α-GaN, Cr at the Ga position (Cr<sub>Ga</sub>), spin state with total moment 2 μB for defect charge +1 and 3 μB for defect charge 0 by HISS + one-dimensional multiphonon theory with HSE06 coupling (remark: such values missed their lab check badly, and real capture can be far faster) → direct non-radiative multiphonon capture cross-section for holes at 300 K, defect initially in charge state 0 4.6e-19 cm²
the gas-phase reaction Hf(CH3)2Cp2 + SiH3OH → Hf(OSiH3)(CH3)2Cp + CpH, second reactant: a molecular model of a lone silanol, in its smallest model; surface modeled: silica by r2SCAN-D4//ωB97X-D3(BJ) (remark: not checked against measurements; part of the path wasn't followed, so the barrier may be higher) → Δ‡H at 298 K (singlet PES, referenced to separated reactants) 49.1 kJ/mol
amorphous In-Ga mixed oxide with a molar In-to-Ga ratio of 1:2, Ga atom (neighbours O at 1.80, 1.84, 1.99 and 2.05 Å; H at 1.68 Å; nearest metal Ga at 2.79 Å; 1.68 Å from the defect) at an O vacancy holding one H (charge -1; as H on metal; the missing O was bonded to 4 Ga; nearest metals Ga at 1.7 Å, Ga at 2.0 Å, Ga at 2.2 Å, Ga at 2.2 Å and Ga at 3.3 Å) by LAK ΔSCF on r2SCAN geometries (remark: not checked against measurements; a learned potential made the glass; it may ionize in a larger cell; metals trap two of the electrons, and in HSE06 such forms are almost never as stable as charge +1; without the cell's charged background, about 0.2 eV higher per unit of positive charge) → Ga 2p chemical shift in binding energy, referenced to the average of all Ga sites in the defect-free film 0.07 eV
lanthanum-doped wurtzite Al<sub>0.83</sub>Sc<sub>0.17</sub>N (12.5% of cation sites), zero stress, one Al<sub>34</sub>Sc<sub>8</sub>La<sub>6</sub>N<sub>48</sub> SQS supercell, coherent switching path through the planar layered-hexagonal structure by r2SCAN+rVV10 → V‡ per cation site 23.28 Å3, transition-state c/a ratio 1.244, calculated energy band gap (at the transition state) 1.94 eV
initially bare AlN(10-10) surface at HCl coverage of 4.3 nm⁻², reaction HCl(g) → HCl(surface, split or whole), 0.93 nm² slab cell by RPA@PBEsol//r2SCAN+rVV10 (remark: not checked against measurements) → average ΔE of reaction over the coverage range from zero to the present coverage -3.37 eV
coherent, periodic multilayer of rock-salt-type SrO and BaO with layers parallel to (001), alternating 2 and 2 cation planes, zero stress by GGA-PBEsol (remark: not checked against measurements) → energy relative to 0.5 rock-salt SrO + 0.5 rock-salt BaO 50.7 meV per formula unit
adsorbate-free W(110) against non-crystalline Si<sub>3</sub>N<sub>4</sub> with 4.3 NH<sub>2</sub> and 4.3 NH per square nanometre, initial uptake of MoCl5 after the inhibitor iodoethane (100 Pa; a full layer wherever it stays), at 10 Pa precursor by transition-state theory on rev-vdW-DF2//r2SCAN+rVV10 (no better than guessing on published processes) (remark: this method missed its lab check on sticking probabilities; first steps on ideal surfaces, not a film's selectivity; one patch of a glass that a learned potential made; the slab has a lower form; this approach missed its lab check on selectivity; uptake on Si3N4 may be too high; uptake on W(110) is rough) → log10[uptake rate on W(110) / uptake rate on Si<sub>3</sub>N<sub>4</sub>] at 250 °C 0.0
LiCu2Si [Fm-3m], r2SCAN structure by r2SCAN + Boltzmann transport with a constant mean free path (remark: not checked against measurements) → Δρ<sub>⊥</sub>/ρ<sub>0</sub> (orbital, averaged over three axes, Bλ = 100 T·nm) 0.59 %, Δρ<sub>⊥</sub>/ρ<sub>0</sub> (orbital, averaged over three axes, Bλ = 1000 T·nm) 18 %, longitudinal orbital MR ratio [ρ(B) − ρ(0)]/ρ(0) at Bℓ = 100 T nm, three-axis mean 0.31 %, longitudinal orbital MR ratio [ρ(B) − ρ(0)]/ρ(0) at Bℓ = 1000 T nm, three-axis mean 13 %
a-InGaZnO<sub>4</sub> (cooling rate 3 K/ps), O atom (bonded to 2 In and 1 Zn; 2.95 Å from the defect) at an O vacancy holding two H (charge 0; as two H on metals; the missing O was bonded to 1 In, 1 Ga and 2 Zn; nearest metals Ga at 1.9 Å, Zn at 2.2 Å, In at 2.4 Å, Zn at 2.5 Å and Ga at 3.5 Å) by HSE06 on r2SCAN geometries (remark: such values missed their lab check; a learned potential made the glass) → ¹⁷O quadrupole coupling constant (C_Q) 5.86 MHz
Ti2PbC [P63/mmc] by PBEsol + Boltzmann transport (remark: the same calculation in r2SCAN missed its lab check) → ρ<sub>ph</sub> along the a axis at 673 K 34.4 μΩ·cm, electron-phonon resistivity at 673 K along [001] 116 μΩ·cm, direction-averaged phonon-limited resistivity at 673 K 45.0 μΩ·cm
native-oxide model for ruthenium consisting of a disordered RuO<sub>2</sub> layer on Ru(0001) with 3.8 OH per square nanometre, reaction O-[C4H12NSi]* + MoCl5 → O-MoCl4* + [C4H12NSi]Cl* at a full inhibitor layer of bis(dimethylamino)dimethylsilane (bound by SiMe2(NMe2)2 + H* → SiC4H12N* + C2H7N; 1.9 per nm²), less one molecule per cell,, supercell area 1.57 nm², p<sub>gas</sub> = 10 Pa by transition-state theory on r2SCAN+rVV10 (remark: not checked against measurements; a lower path may exist; from a constrained structure, not a true saddle; its electronic state is in doubt; one patch of a glass that a learned potential made; with estimated vibrations) → k<sub>B</sub> T² d ln k/dT for the reaction from the adsorbed state at 400 °C 5.57 eV, log10 of the prefactor of the reaction from the adsorbed state in s⁻¹ at 400 °C 13.2, log10 of the rate constant from the adsorbed state in s⁻¹ at 400 °C -28.5
gaseous Hf(OH)⁻, triplet, anion of: hydroxohafnium by ωB97X-D3(BJ) (remark: more diffuse functions might bind the anion more; the ion is at best metastable) → ZPE 0.295 eV
SrTiO<sub>3</sub> (perovskite, 4 f.u. cell, 1 Zr in place of Ti), single-domain (001) thin film, -2% in-plane biaxial strain, P4 structure, pseudocubic notation with a ≤ b, 0 K, strain held fixed by LDA (remark: the same calculation in r2SCAN+rVV10 missed its lab check; for one orientation of the dopants; the cell is polar, so this may be a frozen ferroelectric's response; omits the quantum motion that keeps real SrTiO3 non-polar) → large-signal ε<sub>r</sub> (E ⊥ film plane, ±1 MV/cm) 42.0, out-of-plane induced polarization at 1 MV/cm (stiffer sense) 3.43 μC cm⁻², capacitive energy density at 1 MV/cm (E ⊥ film plane, stiffer bias direction) 1.68 J/cm³
diamond cubic Si, substitutional Pt dopant paired with an interstitial H atom (Pt<sub>Si</sub>–H<sub>i</sub>), charge -1, C1 but nearly Cs symmetry, local vibrational mode: the 3rd highest of 3, a bend or wag of H across its bond to Pt by r²SCAN (remark: the ground state's spin is unsure) → KE(defect H)/KE(mode) 0.86, squared amplitude of the normalized mass-weighted eigenvector on a Si atom close to the defect 0.06, vibration angle of the defect's H atom from a ⟨110⟩ direction 8 degrees
TaN [P-6m2], free-standing 0.43 nm diameter [2-1-10] nanowire, 4 atoms per repeat, as Ta2N2 by RPBE on rescaled r2SCAN geometries → max. site magnetic moment 0.17 μ_B, lowest signed atom-resolved magnetic moment (positive along the largest moment) -0.10 μ_B, Σμ_i over all atoms in the 4-atom cell 0.05 μ_B
gas-phase dissociative electron attachment e⁻ + InEt(hmds) → InEt + hmds⁻, hmds: bis(trimethylsilyl)amido by B2GP-PLYP-D3(BJ)//ωB97X-D3(BJ) (remark: not checked against measurements) → thermochemical onset at 0 K -0.40 eV